PtRh3Al4 (space group Im-3m)
functional: MACE-MPA-0 (machine-learned potential)
maximum zone-centre vibrational frequency of the computational cell: 300.6 cm^-1

Ag3 Co2 Cu4 In1 (space group Amm2, no. 38)
functional: MACE-MPA-0 (machine-learned potential)
maximum zone-centre vibrational frequency of the computational cell: 206.5 cm^-1

ScAg3P2O8 (space group C2/m)
functional: DFT (PBEsol)
maximum zone-centre vibrational frequency of the computational cell: 1079 cm^-1

Ag1 Cr2 Cu1 S6 Sb1 (space group C2, no. 5)
functional: MACE-MPA-0 (machine-learned potential)
maximum zone-centre vibrational frequency of the computational cell: 369.0 cm^-1
formation energy referenced to the C2/m phases of Cr2Ag2SbS6 and Cr2Cu2SbS6: 7.413 meV per atom

germanium (space group I4/mmm, no. 139)
functional: GFN1-xTB (tight binding)
maximum zone-centre vibrational frequency of the computational cell: 239.4 cm^-1

V2CuNi (space group C2/m)
functional: SevenNet-l3i5 (machine-learned potential)
remark: doubtful: it relaxed to a cell whose proportions differ from the given one's by over 8%
maximum zone-centre vibrational frequency of the computational cell: 286.9 cm^-1
formation energy referenced to the Pmma phases of VNi and VCu: 23.55 meV per atom

Cd4 S4 Se1 Sn4 Te3 (space group Fmm2, no. 42)
functional: MACE-MPA-0 (machine-learned potential)
maximum zone-centre vibrational frequency of the computational cell: 205.7 cm^-1

In3 S4 Se2 Y3 (space group P1, no. 1)
functional: PET-OMat-S (machine-learned potential)
maximum zone-centre vibrational frequency of the computational cell: 251.3 cm^-1
Poisson's ratio (Voigt–Reuss–Hill average): 0.232
longitudinal acoustic velocity (polycrystalline average): 2.796 km s⁻¹
polycrystalline transverse sound velocity: 1.652 km s⁻¹
Debye temperature derived from elastic moduli: 179.9 K